When ordered Hg$_{0.5}$Zn$_{0.5}$S$_{0.75}$Te$_{0.25}$ (P3m1) is calculated with MACE-MPA-0 (machine-learned potential), the C44 is 10.15 GPa, the Voigt-Reuss-Hill Poisson ratio ν$_{VRH}$ is 0.379, the longitudinal wave velocity of the polycrystalline aggregate is 3.110 km/s, the transverse sound velocity v$_t$ of the polycrystalline aggregate is 1.371 km/s and the θ$_D$ from elastic constants is 156.5 K.
When LaPtP (I4$_1$md) is calculated with PET-MAD-S 1.6 (machine-learned potential), the C44 is 37.03 GPa, the Voigt-Reuss-Hill Poisson ratio ν$_{VRH}$ is 0.323, the longitudinal wave velocity of the polycrystalline aggregate is 3.968 km/s, the transverse sound velocity v$_t$ of the polycrystalline aggregate is 2.029 km/s and the θ$_D$ from elastic constants is 244.5 K.
When MgLuScIn (F-43m) is calculated with SG4, the C44 is 66.39 GPa and the Voigt-Reuss-Hill Poisson ratio ν$_{VRH}$ is 0.281.
We ran PET-OMAD-S+D3(BJ) (machine-learned potential) on HgAl$_4$As$_4$Se (R3m) and found that its C44 is 27.48 GPa, its Voigt-Reuss-Hill Poisson ratio ν$_{VRH}$ is 0.304, its longitudinal wave velocity of the polycrystalline aggregate is 4.737 km/s, its transverse sound velocity v$_t$ of the polycrystalline aggregate is 2.515 km/s and its θ$_D$ from elastic constants is 293.6 K.
When ordered HgS$_{0.25}$Se$_{0.5}$Te$_{0.25}$ (I-42m) is calculated with Stillinger-Weber (force field), the C44 is 22.56 GPa, the max. Γ phonon freq. (computed cell) is 328.6 1/cm, the Voigt-Reuss-Hill Poisson ratio ν$_{VRH}$ is 0.342, the longitudinal wave velocity of the polycrystalline aggregate is 3.087 km/s, the transverse sound velocity v$_t$ of the polycrystalline aggregate is 1.512 km/s and the θ$_D$ from elastic constants is 165.3 K.
When Ti$_4$ZrRh (P4/mmm) is calculated with PET-OMat-S (machine-learned potential), the C44 is 51.02 GPa, the Voigt-Reuss-Hill Poisson ratio ν$_{VRH}$ is 0.339, the longitudinal wave velocity of the polycrystalline aggregate is 5.187 km/s, the transverse sound velocity v$_t$ of the polycrystalline aggregate is 2.560 km/s and the θ$_D$ from elastic constants is 330.1 K.
We ran SevenNet-0 (machine-learned potential) on InAl3P3Sb (P3m1) and found that its C44 is 21.26 GPa, its Voigt-Reuss-Hill Poisson ratio ν$_{VRH}$ is 0.325, its Vickers hardness H$_V$ from an empirical formula is 3.885 GPa, its longitudinal wave velocity of the polycrystalline aggregate is 5.294 km/s, its transverse sound velocity v$_t$ of the polycrystalline aggregate is 2.698 km/s and its θ$_D$ from elastic constants is 311.6 K.
When Sc$_2$TiB$_6$ (P6/mmm) is calculated with PET-OMAD-S (machine-learned potential), the C44 is 195.5 GPa, the Voigt-Reuss-Hill Poisson ratio ν$_{VRH}$ is 0.124, the longitudinal wave velocity of the polycrystalline aggregate is 10.81 km/s, the transverse sound velocity v$_t$ of the polycrystalline aggregate is 7.085 km/s and the θ$_D$ from elastic constants is 1099 K.
We ran PET-OMAD-S (machine-learned potential) on Ru$_5$Al$_3$ (P-6m2) and found that its C44 is 6.36 GPa and its Voigt-Reuss-Hill Poisson ratio ν$_{VRH}$ is 0.388.
When Sc$_2$SbO$_2$ (I4/mmm) is calculated with MACE-MPA-0 (machine-learned potential), the C44 is 4.95 GPa and the Voigt-Reuss-Hill Poisson ratio ν$_{VRH}$ is 0.366.
We ran PET-OMAD-S (machine-learned potential) on Cr$_6$O (P-31m) and found that its C44 is 65.08 GPa, its Voigt-Reuss-Hill Poisson ratio ν$_{VRH}$ is 0.384, its longitudinal wave velocity of the polycrystalline aggregate is 6.887 km/s, its transverse sound velocity v$_t$ of the polycrystalline aggregate is 2.991 km/s and its θ$_D$ from elastic constants is 457.4 K.
We ran MACE-MPA-0 (machine-learned potential) on ordered Mg$_{0.2}$Zn$_{0.8}$S$_{0.8}$Te$_{0.2}$ (R3m) and found that its C44 is 18.79 GPa, its Voigt-Reuss-Hill Poisson ratio ν$_{VRH}$ is 0.322, its longitudinal wave velocity of the polycrystalline aggregate is 4.626 km/s, its transverse sound velocity v$_t$ of the polycrystalline aggregate is 2.372 km/s and its θ$_D$ from elastic constants is 280.1 K.
We ran PET-MAD-S 1.6 (machine-learned potential) on NbRh$_2$Pt (P4/mmm) and found that its C44 is 160.9 GPa, its Voigt-Reuss-Hill Poisson ratio ν$_{VRH}$ is 0.274, its longitudinal wave velocity of the polycrystalline aggregate is 5.484 km/s, its transverse sound velocity v$_t$ of the polycrystalline aggregate is 3.059 km/s and its θ$_D$ from elastic constants is 413.1 K.
We ran SG4 on ScInS$_2$ (R3m) and found that its C44 is 25.12 GPa, its Voigt-Reuss-Hill Poisson ratio ν$_{VRH}$ is 0.255, its longitudinal wave velocity of the polycrystalline aggregate is 4.617 km/s, its transverse sound velocity v$_t$ of the polycrystalline aggregate is 2.647 km/s and its θ$_D$ from elastic constants is 315.6 K.
We ran GFN1-xTB (tight binding) on Ga2Al3As5 (R3m) and found that its C44 is 25.55 GPa, its Voigt-Reuss-Hill Poisson ratio ν$_{VRH}$ is 0.299, its Vickers hardness H$_V$ from an empirical formula is 4.380 GPa, its longitudinal wave velocity of the polycrystalline aggregate is 4.809 km/s, its transverse sound velocity v$_t$ of the polycrystalline aggregate is 2.575 km/s and its θ$_D$ from elastic constants is 302.9 K.
We ran PET-MAD-S 1.6 (machine-learned potential) on InGa$_5$As$_6$ (R3) and found that its C44 is 30.60 GPa, its Voigt-Reuss-Hill Poisson ratio ν$_{VRH}$ is 0.247, its Vickers hardness H$_V$ from an empirical formula is 5.647 GPa, its longitudinal wave velocity of the polycrystalline aggregate is 4.572 km/s, its transverse sound velocity v$_t$ of the polycrystalline aggregate is 2.651 km/s and its θ$_D$ from elastic constants is 304.8 K.
We ran PET-MAD-S 1.6+D3(BJ) (machine-learned potential) on BeCdSi2As4 (I-4) and found that its C44 is 56.47 GPa, its Voigt-Reuss-Hill Poisson ratio ν$_{VRH}$ is 0.252, its longitudinal wave velocity of the polycrystalline aggregate is 5.293 km/s, its transverse sound velocity v$_t$ of the polycrystalline aggregate is 3.048 km/s and its θ$_D$ from elastic constants is 364.9 K.
We ran DFT-r2SCAN on MnCo$_5$Sb (P4/mmm) (remark: doubtful: it relaxed to a cell whose proportions differ from the given one's by over 8%) and found that its C44 is 59.90 GPa and its largest local magnetic moment (spin contribution) is 3.451 μB.
When PbZrP$_2$O$_8$ (P-3m1) is calculated with SevenNet-0 (machine-learned potential), the C44 is 32.76 GPa, the Voigt-Reuss-Hill Poisson ratio ν$_{VRH}$ is 0.399, the longitudinal wave velocity of the polycrystalline aggregate is 4.496 km/s, the transverse sound velocity v$_t$ of the polycrystalline aggregate is 1.842 km/s and the θ$_D$ from elastic constants is 252.9 K.
When KClF$_6$ (R-3) is calculated with SevenNet-l3i5 (machine-learned potential) (remark: doubtful), the C44 is 10.65 GPa, the Voigt-Reuss-Hill Poisson ratio ν$_{VRH}$ is 0.301, the longitudinal wave velocity of the polycrystalline aggregate is 3.648 km/s, the transverse sound velocity v$_t$ of the polycrystalline aggregate is 1.946 km/s and the θ$_D$ from elastic constants is 262.9 K.
We ran SevenNet-0 (machine-learned potential) on Ba3B2Sn3O12 (P-62m) and found that its C44 is 33.39 GPa, its Voigt-Reuss-Hill Poisson ratio ν$_{VRH}$ is 0.336, its longitudinal wave velocity of the polycrystalline aggregate is 5.687 km/s, its transverse sound velocity v$_t$ of the polycrystalline aggregate is 2.823 km/s and its θ$_D$ from elastic constants is 387.5 K.
We ran PET-OMat-S (machine-learned potential) on BeCdSi$_2$P$_4$ (I-4) and found that its C44 is 64.71 GPa, its max. Γ phonon freq. (computed cell) is 516.9 1/cm, its Voigt-Reuss-Hill Poisson ratio ν$_{VRH}$ is 0.247, its longitudinal wave velocity of the polycrystalline aggregate is 6.755 km/s, its transverse sound velocity v$_t$ of the polycrystalline aggregate is 3.913 km/s and its θ$_D$ from elastic constants is 483.1 K.
When NaAg2GaCl6 (R3) is calculated with PET-OMat-S (machine-learned potential), the C44 is 6.86 GPa, the Voigt-Reuss-Hill Poisson ratio ν$_{VRH}$ is 0.375, the longitudinal wave velocity of the polycrystalline aggregate is 3.263 km/s, the transverse sound velocity v$_t$ of the polycrystalline aggregate is 1.461 km/s and the θ$_D$ from elastic constants is 170.4 K.
We ran DFT-PBEsol on Ga$_5$N$_2$P$_3$ (R3m) and found that its C44 is 51.81 GPa, its Voigt-Reuss-Hill Poisson ratio ν$_{VRH}$ is 0.273, its Vickers hardness H$_V$ from an empirical formula is 8.390 GPa, its longitudinal wave velocity of the polycrystalline aggregate is 6.123 km/s, its transverse sound velocity v$_t$ of the polycrystalline aggregate is 3.423 km/s and its θ$_D$ from elastic constants is 446.1 K.